compound & space group & case & theory & remark & result \\
\hline
clean silicon (001) surface with a 2×1 reconstruction & - & reaction PH2C(CH3)3(g) → PHC(CH3)3* + H* (dissociative adsorption) at facing atoms of two dimer rows (bare Si and bare Si), 2.36 nm² slab cell & transition-state theory on rev-vdW-DF2//r²SCAN+rVV10 & r2SCAN+rVV10 missed its lab check on barriers; a state with two lone dangling bonds may have a lower, spin-polarized form & log10 of the rate constant of crossing the barrier in s⁻¹ (from the adsorbed state, 400 °C) 10.3; log10 of the rate constant of crossing the barrier in s⁻¹ (from the adsorbed state, 600 °C) 10.9; log10 of the rate constant of crossing the barrier in s⁻¹ (from the adsorbed state, 800 °C) 11.3; log10 of the rate constant of crossing the barrier in s⁻¹ (from the adsorbed state, 1000 °C) 11.6 \\
clean alpha-Al2O3 (1-102) & - & ordered monolayer of the carboxylic acid C19H38O2 (R-COOH → RCOO* + H*, R = octadecyl, H* on a surface anion), coverage 4.11 molecules nm⁻², 1 per surface cell & r²SCAN+rVV10 on rev-vdW-DF2 geometries & this kind of calculation missed its lab check; such changes were mostly too negative & change in work function on coating (the step in the vacuum level, with no band bending) -1.37 eV \\
Re (rhenium) & #194 & fully relaxed (10-10)[-12-10] shear deformation & RPBE & in r2SCAN the structure is unstable, or nearly so, even before it's strained & true shear stress (at 19.2% shear strain) 14.3 GPa; true shear stress (at 21% shear strain) 13.9 GPa \\
t-KNbO3(001) (space group P4mm) between Ru-terminated RuAl(001) electrodes in short circuit & - & 16 cation planes thick, ending in NbO2 below and KO above, CsCl-type RuAl strained to fit the film, abrupt single-domain model, polarized toward the top interface & PBEsol on r²SCAN+rVV10 geometries & the same calculation in HSE06 missed its lab check; the electrode is strained by up to 5.8%; sensitive to the k-mesh; carriers spilled into the film in r2SCAN+rVV10, so barriers and fields reflect a pinned band edge, not the interface & electron barrier (interface that the polarization points away from) 0.34 eV; electron barrier (interface that the polarization points toward) -0.31 eV; hole barrier (interface that the polarization points away from) 1.21 eV; hole barrier (interface that the polarization points toward) 1.86 eV \\
2H-aluminum nitride & - & N vacancy complexed with Be substituting for Al, net magnetization 1 μB (q = +1), 0 μB (q = 0) & HISS & such barriers missed their lab check, and real ones can be far lower & classical capture barrier from the configuration-coordinate curves (electron capture at charge +1) 2.14 eV; Marcus capture barrier (electron capture at charge +1) 1.89 eV; classical capture barrier from the configuration-coordinate curves (hole capture at charge 0) 0.31 eV; Marcus capture barrier (hole capture at charge 0) 0.22 eV \\
a-In-Zn-O (cation ratio In:Zn = 1:2) & - & Zn atom (bonded to 4 O; 3.68 Å from the defect) at an O vacancy with one H 2.9 Å away (charge -1; as H on metal; the missing O was bonded to 1 In and 3 Zn; the metals nearest to the vacant site are Zn at 1.5 Å, Zn at 1.6 Å, Zn at 1.9 Å, In at 2.7 Å and In at 2.9 Å) & r2SCAN meta-GGA & such values missed their lab check; a learned potential made the glass; metals trap two of the electrons, and in HSE06 such forms are almost never as stable as charge +1; the sign means little, as η is near 1 & quadrupole coupling C_Q of ⁶⁷Zn -16.9 MHz; field-gradient asymmetry η 0.97 \\
gaseous Ga(OMe)3 & - & name: trimethoxogallium & binary-encounter-Bethe (BEB) theory on Hartree-Fock orbitals with an ωB97M-V threshold & this method missed its lab check & peak total electron-impact ionization cross section 15.5 Å² \\
Al2O3 on arsenic-terminated (001) In0.5Ga0.5As & - & Ga atom (bonded to 1 O at 1.81 Å and 3 As at 2.55 to 2.65 Å; bonded to the added O; 2.0 Å into the In0.5Ga0.5As from the interface) at an As dangling bond (backed by one Al, one Ga and one In) with O in place of the As (charge 0; 0.7 Å into the In0.5Ga0.5As from the interface) in a stack & r²SCAN ΔSCF on HSE06 geometries & atoms' shifts narrowly missed their lab check; one small model of the interface; the alloy is an ordered stand-in & core-level Ga 2p binding-energy shift (relative to the same atom without the defect) -0.07 eV \\
ordered In0.25Al0.75As & #215 & Ga substituting for Al, ordered compound, μ_i set to the pure elements & r²SCAN with HSE06 band edges & not checked against measurements & formation energy with Fermi level in mid gap 0.38 eV; most stable charge with Fermi level in mid gap 0.00 e \\
wurtzite gallium(III) nitride & #186 & Mn substituting for Ga complexed with Ca substituting for Ga, charge 0, spin 3/2, about Cs symmetry, nucleus: Ga with 4 N at 1.89 to 2.03 Å, 3.3 Å from the atom with the most spin, mean of 2 alike & PBEsol on HSE06 geometries & the isotropic part lacks core polarization & isotropic ⁶⁹Ga hyperfine coupling a 30.7 MHz; axial ⁶⁹Ga hyperfine coupling b (A∥ = a + 2b) 1.74 MHz \\
(Zn, Si)-codoped Al0.67Sc0.33N in the rocksalt structure (4.17% and 4.17% of cation sites, respectively) & - & zero pressure, one Al28Sc16Si2Zn2N48 SQS & r²SCAN+rVV10 & - & effective coordination number of Al 5.8; mean bond length of Al 2.064 Å; effective coordination number of Sc 5.9; mean bond length of Sc 2.163 Å; effective coordination number of Zn 5.8; mean bond length of Zn 2.173 Å \\
Ti2CN & #141 & Ni diffusion via vacancies, ordered compound, not a random alloy, X_Ti–V_Ti pair (X = migrating atom) & r2SCAN meta-GGA & - & Bader charge of Ni (at the transition state) 0.59 e; magnetic moment of Ni (at the transition state) 0.73 μB; relaxation volume (at the transition state) 3.8 Å³; shortest Ni-C distance (at the transition state) 1.89 Å; shortest Ni-N distance (at the transition state) 2.10 Å \\